Calculated properties

Compound & System & Method & Remark & Result \\
\hline
rutile (titanium dioxide) & aluminum dopant on a titanium site, charge +1, spin 1, about Cs symmetry, nucleus: O with 2 Ti at 1.87 to 2.06 Å and 1 Al at 1.92 Å, 2.66 Å from the atom with the most spin & HSE06 hybrid DFT & - & p-orbital spin population in the atom's PAW sphere 0.051 electrons \\
breakdown of CHC already adsorbed on iridium (211) into CH* and adsorbed C & - & harmonic transition-state theory on RPBE//rev-vdW-DF2 & - & log10(k_1/s⁻¹), forward step, T = 200 °C -0.5; log10(k_1/s⁻¹), forward step, T = 300 °C 1.9; log10(k_1/s⁻¹), forward step, T = 400 °C 3.6; log10(k_rev/s⁻¹) at 300 °C, per site at unit coverages 3.0 \\
AlN(0001), with NH2 on three in four of the top Al atoms and NH3 on the rest, after replacing 6.0 NH2 per nm² by Cl & removal of one surface atom as AlCl3(g), 1.00 nm² cell & rev-vdW-DF2//r2SCAN+rVV10 & not checked against measurements; a rebuilt layer, which a real surface needn't reach; an upper bound; the polar slab has an unscreened field & removal energy at the easiest site found, with any ligands taken from the surface 4.73 eV \\
amorphous 4:1:1 indium-gallium-zinc oxide & O atom (bonded to 2 In and 1 Ga; to 2 In and 2 Ga without the defect; 3.30 Å from the defect) at an O vacancy holding one H (charge +1; as H on metal; the missing O was bonded to 2 In and 1 Ga; nearest metals In at 2.0 Å, In at 2.2 Å, Ga at 2.9 Å, In at 3.3 Å and In at 3.9 Å) & LAK on r2SCAN geometries & such values missed their lab check; a learned potential made the glass; includes a lasting rearrangement of the glass & ¹⁷O quadrupole coupling C_Q (eQV_zz/h) 4.46 MHz \\
bare (010) surface of NiSi (space group Pnma, b < a and b < c) & surface Ni atom (bonded to 4 Si, and to C of the adsorbate; level with the adsorbate-free surface's top heavy atom) beside reacted acetic acid (split into C2H3O (on Ni and Si) and OH (on Si)), surface coverage 0.89 nm⁻² & PBEsol ΔSCF on r2SCAN+rVV10 geometries & its lab check passed, but had no case like this; the thin slab distorts; the surface is metastable, as it has a lower form; its calibration, in a metal, may not carry over; other products may be lower & Ni 2p3/2 core-level binding energy relative to E_F (calibrated against one experimental peak) 852.91 eV \\
bulk ZnO (P63mc) in which selenium occupies 6.25% of the oxygen positions (impurity density 2.6×10²¹ cm⁻³) & periodic arrangement of neutral dopant atoms, cell size and shape as in the undoped r2SCAN bulk & r2SCAN meta-GGA & not checked against measurements & average relative lattice constant change expected on relaxing the supercell 1.424 %; c-axis lattice strain upon cell relaxation 1.660 %; relative linear expansion perpendicular to c expected on cell optimization 1.307 %; linear lattice dilation per unit dopant density 5.38 Å^3; calculated change in E_g due only to the lattice strain from the dopants -0.068 eV \\
F-terminated α-cristobalite SiO2(101) (4.9 F/nm²) & Cl atom (bonded to Zr; one of 4 alike) of intact adsorbed ZrCl4, surface coverage 0.61 nm⁻² & r2SCAN ΔSCF on r2SCAN+rVV10 geometries & not checked against measurements & ΔE_B(Cl 2p3/2) relative to Zr-bonded Cl in ZrCl4 gas -0.78 eV; initial-state Cl 2p3/2 chemical shift referenced to Zr-bonded Cl in the free ZrCl4 molecule -0.25 eV; core-hole screening part of the Cl 2p3/2 CLS relative to Cl bonded to Zr in an isolated ZrCl4 molecule -0.53 eV \\
CCO adsorbed on Cu(111) & - & rev-vdW-DF2 & - & nearest surface Cu distance from adsorbate C 1.95 Å; C–C bond length in the adsorbate 1.32 Å; adsorbate C–O bond length 1.17 Å \\